ZrRuSi (space group P$\bar{6}$2m, #189), r2SCAN structure | LAK + Boltzmann transport with a constant relaxation time (remark: the same calculation in r2SCAN missed its lab check on Hall coefficients for a constant mean free path; so anisotropic that a polycrystal's value can lie far from the mean) | normal Hall coefficient at 295 K (low field along a, negative for n-type conduction): -0.929 ×10⁻¹⁰ m³/C | ordinary part of the weak-field Hall coefficient at 295 K for H//c (R$_H$ < 0 if electron-like): -7.89 ×10⁻¹⁰ m³/C | direction-averaged initial slope dρ_H/dB of the ordinary Hall resistivity at 295 K (negative if electron-like): -3.25 ×10⁻¹⁰ m³/C
YNiAl (space group P$\bar{6}$2m, #189), r2SCAN structure | HSE06 + Boltzmann transport with a constant relaxation time (remark: the same calculation in r2SCAN missed its lab check on Hall coefficients for a constant mean free path; a component's sign depends on the scattering that is assumed; so anisotropic that a polycrystal's value can lie far from the mean) | normal Hall coefficient at 295 K (low field along a, negative for n-type conduction): 1.89 ×10⁻¹⁰ m³/C | ordinary part of the weak-field Hall coefficient at 295 K for H//c (R$_H$ < 0 if electron-like): 1.08 ×10⁻¹⁰ m³/C | direction-averaged initial slope dρ_H/dB of the ordinary Hall resistivity at 295 K (negative if electron-like): 1.62 ×10⁻¹⁰ m³/C
LaRhIn$_2$ (space group Cmcm, #63), r2SCAN structure, axes a < c < b | HSE06 + Boltzmann transport with a constant relaxation time (remark: the same calculation in r2SCAN missed its lab check on Hall coefficients for a constant mean free path) | normal Hall coefficient at 295 K (low field along a, negative for n-type conduction): -1.30 ×10⁻¹⁰ m³/C | normal Hall coefficient at 295 K (low field along b, negative for n-type conduction): 7.81 ×10⁻¹⁰ m³/C | ordinary part of the weak-field Hall coefficient at 295 K for H//c (R$_H$ < 0 if electron-like): 1.51 ×10⁻¹⁰ m³/C | direction-averaged initial slope dρ_H/dB of the ordinary Hall resistivity at 295 K (negative if electron-like): 2.68 ×10⁻¹⁰ m³/C
IrIn$_3$ (space group P4$_2$/mnm, #136), r2SCAN structure | LAK + Boltzmann transport with a constant mean free path (remark: the same calculation in r2SCAN missed its lab check; the mean Hall coefficient's sign depends on the scattering that is assumed) | normal Hall coefficient at 295 K (low field along a, negative for n-type conduction): 14.7 ×10⁻¹⁰ m³/C | ordinary part of the weak-field Hall coefficient at 295 K for H//c (R$_H$ < 0 if electron-like): -20.5 ×10⁻¹⁰ m³/C | direction-averaged initial slope dρ_H/dB of the ordinary Hall resistivity at 295 K (negative if electron-like): 3.00 ×10⁻¹⁰ m³/C
La$_7$Ni$_{16}$ (space group I$\bar{4}$2m, #121), r2SCAN structure | HSE06 + Boltzmann transport with a constant mean free path (remark: the same calculation in r2SCAN missed its lab check) | normal Hall coefficient at 295 K (low field along a, negative for n-type conduction): 9.21 ×10⁻¹⁰ m³/C | ordinary part of the weak-field Hall coefficient at 295 K for H//c (R$_H$ < 0 if electron-like): 13.8 ×10⁻¹⁰ m³/C | direction-averaged initial slope dρ_H/dB of the ordinary Hall resistivity at 295 K (negative if electron-like): 10.7 ×10⁻¹⁰ m³/C
D022 TaPd3 (space group I4/mmm), r2SCAN structure | HSE06 + Boltzmann transport with a constant mean free path (remark: the same calculation in r2SCAN missed its lab check) | normal Hall coefficient at 295 K (low field along a, negative for n-type conduction): 2.28 ×10⁻¹⁰ m³/C | ordinary part of the weak-field Hall coefficient at 295 K for H//c (R$_H$ < 0 if electron-like): 1.41 ×10⁻¹⁰ m³/C | direction-averaged initial slope dρ_H/dB of the ordinary Hall resistivity at 295 K (negative if electron-like): 1.99 ×10⁻¹⁰ m³/C
Ni5Ga3 (space group Cmmm), r2SCAN structure, axes c < a < b | r2SCAN + Boltzmann transport with a constant relaxation time (remark: this method missed its lab check on Hall coefficients for a constant mean free path; a component's sign depends on the scattering that is assumed) | normal Hall coefficient at 295 K (low field along a, negative for n-type conduction): -0.327 ×10⁻¹⁰ m³/C | normal Hall coefficient at 295 K (low field along b, negative for n-type conduction): -2.16 ×10⁻¹⁰ m³/C | ordinary part of the weak-field Hall coefficient at 295 K for H//c (R$_H$ < 0 if electron-like): 1.09 ×10⁻¹⁰ m³/C | direction-averaged initial slope dρ_H/dB of the ordinary Hall resistivity at 295 K (negative if electron-like): -0.466 ×10⁻¹⁰ m³/C
SrHg2 (space group P6/mmm), r2SCAN structure | r2SCAN + Boltzmann transport with a constant relaxation time (remark: this method missed its lab check on Hall coefficients for a constant mean free path; the lattice has imaginary phonons at 295 K in one or more functionals; a component's sign depends on the scattering that is assumed) | normal Hall coefficient at 295 K (low field along a, negative for n-type conduction): 1.43 ×10⁻¹⁰ m³/C | ordinary part of the weak-field Hall coefficient at 295 K for H//c (R$_H$ < 0 if electron-like): 16.0 ×10⁻¹⁰ m³/C | direction-averaged initial slope dρ_H/dB of the ordinary Hall resistivity at 295 K (negative if electron-like): 6.28 ×10⁻¹⁰ m³/C
AuTlSb (space group Pna21), r2SCAN structure, axes c < a < b | r2SCAN + Boltzmann transport with a constant mean free path (remark: this method missed its lab check; without dispersion, so weakly bound layers or chains may lie too far apart; the bands' parts of the mean Hall coefficient nearly cancel, so unequal scattering could change even its sign; so anisotropic that a polycrystal's value can lie far from the mean) | normal Hall coefficient at 295 K (low field along a, negative for n-type conduction): 26.4 ×10⁻¹⁰ m³/C | normal Hall coefficient at 295 K (low field along b, negative for n-type conduction): 20.6 ×10⁻¹⁰ m³/C | ordinary part of the weak-field Hall coefficient at 295 K for H//c (R$_H$ < 0 if electron-like): 11.1 ×10⁻¹⁰ m³/C | direction-averaged initial slope dρ_H/dB of the ordinary Hall resistivity at 295 K (negative if electron-like): 19.4 ×10⁻¹⁰ m³/C
Ca$_2$SnGe$_2$ (space group P4/mbm, #127), r2SCAN structure | r2SCAN + spin-orbit coupling + Boltzmann transport with a constant mean free path (remark: the same calculation in r2SCAN missed its lab check) | normal Hall coefficient at 295 K (low field along a, negative for n-type conduction): -0.740 ×10⁻¹⁰ m³/C | ordinary part of the weak-field Hall coefficient at 295 K for H//c (R$_H$ < 0 if electron-like): 7.26 ×10⁻¹⁰ m³/C | direction-averaged initial slope dρ_H/dB of the ordinary Hall resistivity at 295 K (negative if electron-like): 1.93 ×10⁻¹⁰ m³/C
Heusler Ni$_2$ZrGa, r2SCAN structure | PBEsol + Boltzmann transport with a constant relaxation time (remark: the same calculation in r2SCAN missed its lab check on Hall coefficients for a constant mean free path; the lattice has imaginary phonons at 295 K in one or more functionals; the mean Hall coefficient's sign depends on the scattering that is assumed) | ordinary Hall coefficient R$_0$ in the weak-field limit at 295 K (negative for electron-like carriers): 0.301 ×10⁻¹⁰ m³/C
La$_5$Ru$_2$ (space group C2/c, #15), r2SCAN structure, axes b < c < a | r2SCAN + Boltzmann transport with a constant relaxation time (remark: this method missed its lab check on Hall coefficients for a constant mean free path) | direction-averaged initial slope dρ_H/dB of the ordinary Hall resistivity at 295 K (negative if electron-like): -0.711 ×10⁻¹⁰ m³/C
YPt2In (space group P63/mmc), r2SCAN structure | r2SCAN + spin-orbit coupling + Boltzmann transport with a constant mean free path (remark: the same calculation in r2SCAN missed its lab check; the mean Hall coefficient's sign depends on the scattering that is assumed) | normal Hall coefficient at 295 K (low field along a, negative for n-type conduction): -2.30 ×10⁻¹⁰ m³/C | ordinary part of the weak-field Hall coefficient at 295 K for H//c (R$_H$ < 0 if electron-like): 0.281 ×10⁻¹⁰ m³/C | direction-averaged initial slope dρ_H/dB of the ordinary Hall resistivity at 295 K (negative if electron-like): -1.44 ×10⁻¹⁰ m³/C
WAlB (space group Cmcm), r2SCAN structure, axes c < a < b | HSE06 + Boltzmann transport with a constant mean free path (remark: the same calculation in r2SCAN missed its lab check; a component's sign depends on the scattering that is assumed; so anisotropic that a polycrystal's value can lie far from the mean) | normal Hall coefficient at 295 K (low field along a, negative for n-type conduction): -17.4 ×10⁻¹⁰ m³/C | normal Hall coefficient at 295 K (low field along b, negative for n-type conduction): -6.83 ×10⁻¹⁰ m³/C | ordinary part of the weak-field Hall coefficient at 295 K for H//c (R$_H$ < 0 if electron-like): -8.68 ×10⁻¹⁰ m³/C | direction-averaged initial slope dρ_H/dB of the ordinary Hall resistivity at 295 K (negative if electron-like): -11.0 ×10⁻¹⁰ m³/C
YCu2Ge2 (space group I4/mmm), r2SCAN structure | LAK + Boltzmann transport with a constant relaxation time (remark: the same calculation in r2SCAN missed its lab check on Hall coefficients for a constant mean free path) | normal Hall coefficient at 295 K (low field along a, negative for n-type conduction): 1.05 ×10⁻¹⁰ m³/C | ordinary part of the weak-field Hall coefficient at 295 K for H//c (R$_H$ < 0 if electron-like): -0.059 ×10⁻¹⁰ m³/C | direction-averaged initial slope dρ_H/dB of the ordinary Hall resistivity at 295 K (negative if electron-like): 0.682 ×10⁻¹⁰ m³/C
LaPd (space group Cmcm, #63), r2SCAN structure, axes a < c < b | HSE06 + Boltzmann transport with a constant mean free path (remark: the same calculation in r2SCAN missed its lab check) | normal Hall coefficient at 295 K (low field along a, negative for n-type conduction): -1.08 ×10⁻¹⁰ m³/C | normal Hall coefficient at 295 K (low field along b, negative for n-type conduction): 0.686 ×10⁻¹⁰ m³/C | ordinary part of the weak-field Hall coefficient at 295 K for H//c (R$_H$ < 0 if electron-like): 0.265 ×10⁻¹⁰ m³/C | direction-averaged initial slope dρ_H/dB of the ordinary Hall resistivity at 295 K (negative if electron-like): -0.043 ×10⁻¹⁰ m³/C
δ-Pd$_2$Al$_3$ (space group P$\bar{3}$m1, #164), r2SCAN structure | r2SCAN + spin-orbit coupling + Boltzmann transport with a constant relaxation time (remark: the same calculation in r2SCAN missed its lab check on Hall coefficients for a constant mean free path) | normal Hall coefficient at 295 K (low field along a, negative for n-type conduction): 2.83 ×10⁻¹⁰ m³/C | ordinary part of the weak-field Hall coefficient at 295 K for H//c (R$_H$ < 0 if electron-like): 3.99 ×10⁻¹⁰ m³/C | direction-averaged initial slope dρ_H/dB of the ordinary Hall resistivity at 295 K (negative if electron-like): 3.22 ×10⁻¹⁰ m³/C
YB$_2$C$_2$ (space group P4/mbm, #127), r2SCAN structure | PBEsol + Boltzmann transport with a constant relaxation time (remark: the same calculation in r2SCAN missed its lab check on Hall coefficients for a constant mean free path) | normal Hall coefficient at 295 K (low field along a, negative for n-type conduction): -2.43 ×10⁻¹⁰ m³/C | ordinary part of the weak-field Hall coefficient at 295 K for H//c (R$_H$ < 0 if electron-like): -2.86 ×10⁻¹⁰ m³/C | direction-averaged initial slope dρ_H/dB of the ordinary Hall resistivity at 295 K (negative if electron-like): -2.57 ×10⁻¹⁰ m³/C
Zr$_5$Pd$_9$P$_7$ (space group Amm2, #38), r2SCAN structure, axes a < c < b | HSE06 + Boltzmann transport with a constant relaxation time (remark: the same calculation in r2SCAN missed its lab check on Hall coefficients for a constant mean free path; a component's sign depends on the scattering that is assumed) | normal Hall coefficient at 295 K (low field along a, negative for n-type conduction): -10.2 ×10⁻¹⁰ m³/C | normal Hall coefficient at 295 K (low field along b, negative for n-type conduction): -1.85 ×10⁻¹⁰ m³/C | ordinary part of the weak-field Hall coefficient at 295 K for H//c (R$_H$ < 0 if electron-like): 38.1 ×10⁻¹⁰ m³/C | direction-averaged initial slope dρ_H/dB of the ordinary Hall resistivity at 295 K (negative if electron-like): 8.66 ×10⁻¹⁰ m³/C
BaTl$_2$ (space group P6$_3$/mmc, #194), r2SCAN structure | HSE06 + Boltzmann transport with a constant mean free path (remark: the same calculation in r2SCAN missed its lab check; the mean Hall coefficient's sign depends on the scattering that is assumed) | normal Hall coefficient at 295 K (low field along a, negative for n-type conduction): -17.2 ×10⁻¹⁰ m³/C | ordinary part of the weak-field Hall coefficient at 295 K for H//c (R$_H$ < 0 if electron-like): 24.2 ×10⁻¹⁰ m³/C | direction-averaged initial slope dρ_H/dB of the ordinary Hall resistivity at 295 K (negative if electron-like): -3.44 ×10⁻¹⁰ m³/C
Sc2BC2 (space group I4/mmm), r2SCAN structure | HSE06 + Boltzmann transport with a constant mean free path (remark: the same calculation in r2SCAN missed its lab check; a component's sign depends on the scattering that is assumed) | normal Hall coefficient at 295 K (low field along a, negative for n-type conduction): 0.480 ×10⁻¹⁰ m³/C | ordinary part of the weak-field Hall coefficient at 295 K for H//c (R$_H$ < 0 if electron-like): -1.41 ×10⁻¹⁰ m³/C | direction-averaged initial slope dρ_H/dB of the ordinary Hall resistivity at 295 K (negative if electron-like): -0.149 ×10⁻¹⁰ m³/C
ScCuGe (space group P$\bar{6}$2m, #189), r2SCAN structure | HSE06 + Boltzmann transport with a constant relaxation time (remark: the same calculation in r2SCAN missed its lab check on Hall coefficients for a constant mean free path; the mean Hall coefficient's sign depends on the scattering that is assumed; so anisotropic that a polycrystal's value can lie far from the mean) | normal Hall coefficient at 295 K (low field along a, negative for n-type conduction): -15.8 ×10⁻¹⁰ m³/C | ordinary part of the weak-field Hall coefficient at 295 K for H//c (R$_H$ < 0 if electron-like): 64.2 ×10⁻¹⁰ m³/C | direction-averaged initial slope dρ_H/dB of the ordinary Hall resistivity at 295 K (negative if electron-like): 10.9 ×10⁻¹⁰ m³/C
fluorite-type YH$_2$ | PBEsol + Boltzmann transport with electron-phonon scattering (remark: the same calculation in r2SCAN missed its lab check on Hall coefficients for a constant mean free path) | ordinary Hall coefficient R$_0$ in the weak-field limit at 295 K (negative for electron-like carriers): 0.141 ×10⁻¹⁰ m³/C | phonon-limited Hall mobility μ$_H$ at 295 K: 1.1 cm²/(V s)
Zr$_5$Sn$_3$B (space group P6$_3$/mcm, #193), r2SCAN structure | r2SCAN + spin-orbit coupling + Boltzmann transport with a constant mean free path (remark: the same calculation in r2SCAN missed its lab check; the mean Hall coefficient's sign depends on the scattering that is assumed; so anisotropic that a polycrystal's value can lie far from the mean) | normal Hall coefficient at 295 K (low field along a, negative for n-type conduction): -2.78 ×10⁻¹⁰ m³/C | ordinary part of the weak-field Hall coefficient at 295 K for H//c (R$_H$ < 0 if electron-like): -2.92 ×10⁻¹⁰ m³/C | direction-averaged initial slope dρ_H/dB of the ordinary Hall resistivity at 295 K (negative if electron-like): -2.83 ×10⁻¹⁰ m³/C